First-principles data

crystal & symmetry & system & theory & remark & result \\
\hline
Ag$_{2}$La$_{2}$O$_{5}$ & No. 12 & at a pressure of 8 GPa & PBEsol & - & atomic volume 13.8 A^3/atom \\
Ga$_{4}$La & No. 139 & - & PBEsol & - & calculated energy gap 0.00 eV \\
InAgCu$_{3}$ & No. 8 & at a pressure of 20 GPa & LDA & doubtful: it relaxed to a cell whose proportions differ from the given one's by over 8% & DOS near E$_{F}$ (about ±0.2 eV) 0.260 states/eV per atom \\
LuAlCO & R-3m & - & rSCAN & doubtful: it includes the strain energy of another functional's geometry & formation enthalpy -1.94 eV per atom \\